{"compound": "Lu on AlAs(001)", "method": "DFT (r2SCAN)", "interfacial energy [J/m²]": -2.26}
{"compound": "hexagonal Tb (10-10)/tetragonal SrWO4 (001) stack", "method": "r2SCAN+rVV10 with HSE06 band edges", "remark": "this method failed a lab check: a barrier's change between two metals on one substrate; 4f levels left out", "Schottky barrier to the conduction band [eV]": 0.68, "Schottky barrier to the valence band [eV]": 5.27}
{"compound": "amorphous Ga0.8Y0.2O1.5 on GaN", "method": "DFT (r2SCAN)", "remark": "a learned potential made the glass", "ρ (insulator) [g/cm3]": 5.031, "ε_inf (insulator)": 3.454}
{"compound": "monolayer ZrSe2 on Os(10-10)", "method": "r2SCAN+rVV10", "work per unit area to rigidly separate the interface [J/m²]": 1.379, "out-of-plane spacing between the 2D layer and the electrode [Å]": 2.289, "WF of the contact [eV]": 5.242, "change in vacuum level upon adsorption of the 2D material [eV]": -0.219}
{"compound": "ZrPt3–ZnO (0001) interface", "method": "DFT (r2SCAN)", "interfacial energy [J/m²]": -0.06}
{"compound": "P-6m2 WN(0001) on Cmc21 Si2N2O(010)", "method": "r2SCAN+rVV10", "remark": "this method failed a lab check: work of separation", "W_sep [J/m²]": 3.30}
{"compound": "Al in place of Si at the interface of NiSi(001) on Si(001)", "system": "1.12×10¹⁴ per cm²", "method": "hybrid DFT (HSE06)", "remark": "this method puts another site lower; an idealized interface; the same calculation in r2SCAN failed its lab check", "ΦBn [eV]": 0.89, "ΦBp [eV]": 0.26}
{"compound": "CrB on CdZnTe2(110)", "method": "r2SCAN with HSE06 band edges", "remark": "this method failed its lab check", "Schottky barrier to the conduction band [eV]": 0.46, "Schottky barrier to the valence band [eV]": 1.02}
{"compound": "tetragonal BaNb7O9 (001) on a cubic IrP3 (100) substrate", "method": "r2SCAN+rVV10", "remark": "this method failed a lab check: work of separation", "W_sep [J/m²]": 1.47}
{"compound": "HfRu on GaAs(001)", "method": "DFT (r2SCAN)", "interfacial energy [J/m²]": 1.11}
{"compound": "P63/mmc V2AlC(0001) on P6/mmm SrPd5(10-10)", "method": "r2SCAN+rVV10", "W_sep [J/m²]": 4.56, "minimum interfacial distance [Å]": 2.35, "V_CPD [eV]": -0.50}
{"compound": "Ag (111)/NiGe (111) stack", "method": "r2SCAN+rVV10", "W_sep [J/m²]": 1.98, "interfacial work of adhesion (bounded above by 2γ of the metal) [J/m²]": 1.98, "contact angle θ [°]": 53, "vertical distance across the interface [Å]": 2.10}
{"compound": "Cd0.4375Hg0.5625S/Mg0.75Hg0.25Se heterostructure, (001) orientation, at the in-plane lattice constant of InP", "method": "HSE06+SOC", "barrier height for electrons going from Cd0.4375Hg0.5625S to Mg0.75Hg0.25Se [eV]": 0.988, "barrier height for holes going from Cd0.4375Hg0.5625S to Mg0.75Hg0.25Se [eV]": 0.133, "calculated Eg(Hg0.5625Cd0.4375S) [eV]": 1.044, "calculated Eg(Hg0.25Mg0.75Se) [eV]": 2.165}
{"compound": "AlSb0.375P0.625/In0.125Ga0.875As0.6875Sb0.3125 heterostructure, (001) orientation, at the in-plane lattice constant of In0.25Al0.75As", "method": "HSE06+SOC", "barrier height for electrons going from AlSb0.375P0.625 to In0.125Ga0.875As0.6875Sb0.3125 [eV]": -0.091, "barrier height for holes going from AlSb0.375P0.625 to In0.125Ga0.875As0.6875Sb0.3125 [eV]": -0.563, "calculated Eg(AlP0.625Sb0.375) [eV]": 1.354, "calculated Eg(In0.125Ga0.875As0.6875Sb0.3125) [eV]": 0.700}
{"compound": "amorphous Ga0.6Ti0.4O1.03N0.44–GaN interface", "method": "r2SCAN with hybrid band edges", "remark": "a learned potential made the glass; this method failed a lab check: barrier for electrons", "barrier height for electrons going from GaN to Ga0.6Ti0.4O1.03N0.44 [eV]": 0.783}
{"compound": "monoclinic CuAl (001)/cubic ErAuSn (110) stack", "method": "r2SCAN+rVV10 with HSE06 band edges", "remark": "this method failed a lab check: a barrier's change between two metals on one substrate; 4f levels left out", "Schottky barrier to the conduction band [eV]": 0.16, "Schottky barrier to the valence band [eV]": -0.13}
{"compound": "crystalline Mo3HfN4/amorphous HfO2 interface", "method": "DFT (r2SCAN)", "remark": "a learned potential made the glass", "Φm of the separated electrode [eV]": 3.290, "unrelaxed Wad [J/m²]": 2.406}
{"compound": "β′-TaRu (111)/monoclinic ZrO2 (111) stack", "method": "r2SCAN+rVV10 with HSE06 band edges", "remark": "this method failed a lab check: a barrier's change between two metals on one substrate", "Schottky barrier to the conduction band [eV]": 0.93, "Schottky barrier to the valence band [eV]": 4.27}
{"compound": "trigonal CaMg2As2 (0001)/monoclinic MgGeO3 (110)", "method": "r2SCAN+rVV10 with HSE06 band edges", "barrier height for holes going from CaMg2As2 to MgGeO3 [eV]": 4.16, "barrier height for electrons going from MgGeO3 to CaMg2As2 [eV]": 1.42}
{"compound": "Os (0001)/LiTaO3 (10−10) stack", "method": "r2SCAN+rVV10", "vertical distance across the interface [Å]": 2.13}
{"compound": "F-43m GaP(110) on R-3 CaSnO3(01-12)", "method": "r2SCAN+rVV10", "W_sep [J/m²]": 1.23, "minimum interfacial distance [Å]": 1.91, "interface dipole potential step ΔV [eV]": 1.76}
{"compound": "Y5Si3–CdS (10-10) interface", "method": "DFT (r2SCAN)", "interfacial energy [J/m²]": -2.21}
{"compound": "tetragonal CuAl2 (110)/monoclinic As2Te3 (100) stack", "method": "r2SCAN+rVV10 with HSE06 band edges", "remark": "this method failed a lab check: a barrier's change between two metals on one substrate", "Schottky barrier to the conduction band [eV]": 0.21, "Schottky barrier to the valence band [eV]": 0.46}
{"compound": "β-SiB3 (010) on an orthorhombic Zn2SnO4 (100) [spinel (110)] substrate", "method": "r2SCAN+rVV10", "W_sep [J/m²]": 3.41, "minimum interfacial distance [Å]": 1.50, "interface dipole potential step ΔV [eV]": 1.01}